Computed values

compound	space group	case	method	remark	result
ErPtBi	F-43m	on the lattice of ErPtSb	HSE12	doubtful: the run may have ended in a false, metastable or unconverged electronic or spin state	density of states within about 0.2 eV of the Fermi level 1.903 states/eV per atom; spin polarisation near the Fermi level -98.87 %; largest spin moment on one atom 2.964 μB
Ta5Cr	C2/m, No. 12	+1% uniaxial strain along [001]	r2SCAN meta-GGA	-	density of states within about 0.2 eV of the Fermi level 1.139 states/eV per atom; energy relative to the unstrained cell 0.913 meV/atom; uniaxial stress, positive in tension 1.732 GPa
ZrWMoN2	Cc, No. 9	-	SG4	-	density of states within about 0.2 eV of the Fermi level 0.437 states/eV per atom
AuAg2Zn	I-4m2, No. 119	-	HSEsol	-	density of states within about 0.2 eV of the Fermi level 0.231 states/eV per atom; mean Fermi velocity 15.21 10⁵ m/s
MgPd5	Cmmm, No. 65	-1.2% biaxial strain in the (001) plane	HSE06 hybrid DFT	-	density of states within about 0.2 eV of the Fermi level 0.573 states/eV per atom; energy relative to the unstrained cell 1.666 meV/atom; mean in-plane stress, positive in tension -1.538 GPa
HfZrTi2N4	Cmmm	-	WC	-	density of states within about 0.2 eV of the Fermi level 0.427 states/eV per atom
Ti6O	Cmmm, No. 65	-	r2SCAN meta-GGA	-	density of states within about 0.2 eV of the Fermi level 0.704 states/eV per atom
Cu2GaSi	P4/mmm, No. 123	-	HSE06 hybrid DFT	-	density of states within about 0.2 eV of the Fermi level 0.259 states/eV per atom
Zr3MoSi2	Cmmm, No. 65	-	r2SCAN meta-GGA	-	density of states within about 0.2 eV of the Fermi level 0.665 states/eV per atom
In3GaN2SbP	Cm	-	SCAN	-	density of states within about 0.2 eV of the Fermi level 0.100 states/eV per atom
GaAl4N2As3	R3m, No. 160	+1.5% biaxial strain in the (0001) plane	DFT (PBEsol)	-	density of states within about 0.2 eV of the Fermi level 0.060 states/eV per atom; energy relative to the unstrained cell 4.149 meV/atom; mean in-plane stress, positive in tension 2.521 GPa
Ti2AuB2	Cmmm	-	r²SCAN+SOC	-	density of states within about 0.2 eV of the Fermi level 0.362 states/eV per atom
Pt (platinum)	Cmcm, No. 63	-	DFT-LDA	-	density of states within about 0.2 eV of the Fermi level 1.696 states/eV per atom; mean Fermi velocity 4.092 10⁵ m/s
IrPd3In4	P4/mmm	-	r²SCAN-L	-	density of states within about 0.2 eV of the Fermi level 0.306 states/eV per atom
rutile WO2	P42/mnm	-	TM	-	density of states within about 0.2 eV of the Fermi level 0.251 states/eV per atom
CuNb2S5O	P1, No. 1	-	HSE06 hybrid DFT	-	density of states within about 0.2 eV of the Fermi level 0.189 states/eV per atom
ScGa2	P6/mmm	-	WC+SOC	-	density of states within about 0.2 eV of the Fermi level 0.406 states/eV per atom; mean Fermi velocity 5.594 10⁵ m/s
ScIrRhSi2	I-4m2, No. 119	-	HSE06 hybrid DFT	-	density of states within about 0.2 eV of the Fermi level 0.295 states/eV per atom; shear modulus (Hill average) 101.5 GPa; Young's modulus (Hill average) 259.0 GPa; elastic constant C11 319.7 GPa; elastic constant C12 151.9 GPa; elastic constant C13 114.2 GPa
Ga2AlPBi2	I-4m2, No. 119	-	r2SCAN meta-GGA	-	density of states within about 0.2 eV of the Fermi level 0.018 states/eV per atom
TbY2AuZn2	P-3m1, No. 164	-	HSE06 hybrid DFT	-	density of states within about 0.2 eV of the Fermi level 0.580 states/eV per atom; spin polarisation near the Fermi level 0.69 %; largest spin moment on one atom 6.149 μB
TaNbWAg3	Pm	-	LAK	-	density of states within about 0.2 eV of the Fermi level 0.817 states/eV per atom
Mg6AuGa	I4/mmm, No. 139	-	r2SCAN meta-GGA	-	density of states within about 0.2 eV of the Fermi level 0.321 states/eV per atom
KTlSi	P-6m2	-	DFT (PBEsol)	-	density of states within about 0.2 eV of the Fermi level 0.116 states/eV per atom; shear modulus (Hill average) 15.99 GPa; Young's modulus (Hill average) 39.71 GPa; elastic constant C11 80.76 GPa; elastic constant C12 29.14 GPa; elastic constant C13 3.68 GPa
Ta3Nb2W	Cmmm, No. 65	-	DFT (PBEsol)	-	density of states within about 0.2 eV of the Fermi level 1.154 states/eV per atom
Sc4AuIn3	P4/mmm, No. 123	-	r2SCAN meta-GGA	-	density of states within about 0.2 eV of the Fermi level 0.771 states/eV per atom
hexagonal palladium monotelluride	-	+2.4% uniaxial strain along [1-100]	DFT-LDA	-	density of states within about 0.2 eV of the Fermi level 0.495 states/eV per atom; energy relative to the unstrained cell 2.412 meV/atom; uniaxial stress, positive in tension 1.651 GPa
TaW2	Fd-3m	-	DFT (PBEsol)	-	density of states within about 0.2 eV of the Fermi level 0.922 states/eV per atom; Drude plasma energy (mean over directions) 3.963 eV; resistivity times mean free path, ρλ (mean over directions) 11.00 10⁻¹⁶ Ω m²
FeB-type LaCu	-	-	DFT-LDA	-	density of states within about 0.2 eV of the Fermi level 0.687 states/eV per atom
VNbC2	P-6m2, No. 187	on the lattice of TaNbC2	DFT-LDA	-	density of states within about 0.2 eV of the Fermi level 0.651 states/eV per atom; mean Fermi velocity 4.011 10⁵ m/s
Cu5ZnSe	P4/mmm, No. 123	-	HSEsol	-	density of states within about 0.2 eV of the Fermi level 0.232 states/eV per atom
V2Rh	Fd-3m	-	DFT (PBEsol)	-	density of states within about 0.2 eV of the Fermi level 0.521 states/eV per atom; shear modulus (Hill average) 92.78 GPa; Young's modulus (Hill average) 244.8 GPa; elastic constant C11 313.5 GPa; elastic constant C12 181.9 GPa; elastic constant C44 116.8 GPa
Cr2FeAl	Pmmm	-2.4% biaxial strain in the (001) plane	r2SCAN meta-GGA	-	density of states within about 0.2 eV of the Fermi level 0.386 states/eV per atom; mean Fermi velocity 2.837 10⁵ m/s; spin polarisation near the Fermi level -77.48 %; largest spin moment on one atom 2.444 μB; energy relative to the unstrained cell 35.59 meV/atom; mean in-plane stress, positive in tension -9.747 GPa